N_O in a-InGaZnO4, charge +1, as N bonded to an O, with O bonded to Zn at 1.91 Å, Ga at 2.12 Å, and N bonded to Ga at 1.89 Å, Zn at 2.01 Å, In at 2.21 Å
functional: r2SCAN
remark: a learned potential made the glass
O-N bond length: 1.499 Å
highest harmonic wavenumber of the defect's atoms, with the host held: 829 cm-1
Bader charge of that O: -0.89 e
Bader charge of that N: -0.88 e

amorphous Ga-Zn mixed oxide with a molar Ga-to-Zn ratio of 1:1, O atom (bonded to 2 Ga and 1 Zn at 1.83 to 2.03 Å), undefected host, quenched structure no. 2
functional: LAK on r2SCAN geometries
remark: such values missed their lab check; a learned potential made the glass; the sign means little, as η is near 1
quadrupole coupling C_Q of ¹⁷O: 4.49 MHz

one Bi atom on unsupported monolayer 1H-MoS2 with a 21.8° tilt boundary of pentagon-heptagon pairs, Mo-Mo bonded
functional: r2SCAN+rVV10
remark: this method missed its lab check
binding energy (at its deepest site, against the free atom, positive if bound): 1.87 eV
energy relative to the free atom (at the transition state for passing through): 1.94 eV
energy relative to bulk Bi (at its deepest site): 0.67 eV
energy relative to bulk Bi (at the transition state for passing through): 4.49 eV
energy relative to an adatom on the pristine sheet (at its deepest site): -1.55 eV
energy relative to an adatom on the pristine sheet (at the transition state for passing through): 2.27 eV

α-AlF3(11-20) slab, reaction Al* + 3 F* + 3 SiCl4(g) → Al vacancy + AlCl3(g) + 3 SiFCl3(g) at a top Al atom (originally bonded to 5 F), in-plane supercell area: 1.39 nm2
functional: RPBE//r2SCAN+rVV10
remark: r2SCAN+rVV10 missed its lab check on which materials etch
overall reaction energy per atom removed: 1.47 eV

amorphous oxide with a metal composition of In:Ga:Zn = 10:1:1, O atom (bonded to 4 In; 2.66 Å from the defect) (the higher in coupling of 2 such) at an O vacancy holding one H (charge -1; as H on metal; the missing O was bonded to 4 In; nearest metals In at 1.7 Å, In at 1.9 Å, In at 2.2 Å, In at 3.1 Å and In at 3.7 Å)
functional: LAK on r2SCAN geometries
remark: such values missed their lab check; a learned potential made the glass; it may ionize in a larger cell; metals trap two of the electrons, and in HSE06 such forms are almost never as stable as charge +1
quadrupole coupling C_Q of ¹⁷O: 2.48 MHz

H-transfer step from adsorbed CH2CH(O)CHCH to the Ir(111) surface, CH2CH(O)CHCH* → CH2CH(O)CHC* + H*
functional: RPBE//rev-vdW-DF2
remark: not checked against measurements
reaction energy (each species adsorbed separately): -0.37 eV

gas-phase dissociative electron attachment e⁻ + Ta(SiMe3)Cl4 → TaCl4⁻ + SiMe3
functional: ωB97M-V//ωB97X-D3(BJ)
remark: not checked against measurements; a ground state's spin is unsure
thermochemical threshold energy at 0 K: 0.17 eV

rutile TiO2 with 2 Al for Ti and 1 O vacancy in 8 formula units, lowest arrangement found, (001) film at -2% biaxial strain, space group Cm, the ideal rutile cell's axes a ≤ b
functional: PBEsol
remark: not checked against measurements
lattice constant a: 4.458 Å
lattice constant b: 4.458 Å
lattice constant c: 2.990 Å
volume per formula unit: 29.70 Å³
largest deviation of a cell angle from 90°: 1.9 degrees

an isolated pair of neutral Fe and Sn atoms, lowest electronic state found, relative to the separate atoms
functional: scalar-relativistic MP2
remark: not checked against measurements
interaction energy (0.8 Å apart): 380.1 eV
interaction energy (1 Å apart): 157.8 eV
interaction energy (1.1 Å apart): 101.9 eV
interaction energy (1.6 Å apart): 11.09 eV
interaction energy (2 Å apart): 0.909 eV
interaction energy (2.2 Å apart): -0.317 eV

zinc-blende InAs [F-43m], Sn on In's site, charge +1
functional: r2SCAN
remark: the host's gap nearly or wholly closes in this functional
stretching force constant between Sn and As (the 4 nearest As): 5.4 eV/Å²

molecular N2 trapped interstitially in an amorphous In/Ga/Zn oxide, In:Ga:Zn = 2:1:1, next to a void, where at charge 0 it settles as molecular N2, one N forming a 2.24 Å bond to Zn and the other lacking metal bonds, Fermi level at the bottom of the conduction band, N2 gas as the reference state
functional: DD-PBE0
remark: a learned potential made the glass; not checked against measurements; without dispersion; one site in one model
formation energy (charge 0): 1.58 eV

hydrogenated amorphous carbon (a-C:H) with 36% H (modelled as C96H54), reaction C=C + H2O → C(OH)-CH of one molecule with one C=C bond, mean over 3 typical bonds
functional: PBE0-D3(BJ) on r2SCAN+rVV10 geometries
remark: the same calculation in r2SCAN+rVV10 missed its lab check on reaction energies; the glass is a bond-switching model
reaction energy (from the free gas and the empty glass, negative if favourable): 0.56 eV

silicon vacancy (V_Si) near the interface of SiO2 with (001)-oriented Si0.75Ge0.25 coherently strained to silicon, 0.6 Å deep in Si0.75Ge0.25 from interface 2, site coordinated by 2 O and 2 Si
functional: HISS
remark: one site in one model; a metastable level in HSE06; includes a wider rearrangement of the stack; not converged with the cell's size; the same calculation in HSE06 missed its lab check
transition level above valence band of Si0.75Ge0.25 (-1/-2): 1.11 eV

CH2CNC* dissociation into CH2C* and CN* on the Co/Si-terminated CoSi(100) surface
functional: harmonic transition-state theory on rev-vdW-DF2
remark: this method missed its lab check on barriers
log10 of the forward rate constant in s⁻¹ (200 °C): 2.4
log10 of the forward rate constant in s⁻¹ (300 °C): 4.5
log10 of the forward rate constant in s⁻¹ (400 °C): 5.9
log10 of the backward rate constant in s⁻¹ (300 °C, per site at unit coverages): 7.5

β-Si3N4(0001) with NH2 and NH coverages of 6.0 and 6.0 nm⁻², band of the bend of NH bonded to two Si (the higher in wavenumber of 2 such; one mode per cell) at the reacting site before the step N-H* + Hf(NMe2)4 → N-Hf(NMe2)3* + HNMe2, slab model with a cell area of 1.5 nm²
functional: rev-vdW-DF2
remark: such values missed their lab check in r2SCAN+rVV10
harmonic wavenumber: 1199 cm-1

the aqueous cleavage of the Si-H bond of SiH2(SiH3)-H (a cluster model of silicon) by water, 3 further explicit waters, in pure water, direct path with no adduct
functional: PBE0-D3(BJ)/SMD//B3LYP-D4
remark: this method missed its lab check
Gibbs energy of the reactant complex relative to the separated reactants (25 °C): 18.6 kJ/mol
Gibbs energy of the transition state relative to the separated reactants (Si-O forms, Si-H breaks and 4 H transfers, 25 °C): 119.1 kJ/mol
Gibbs energy of the product complex relative to the separated reactants (25 °C): -27.9 kJ/mol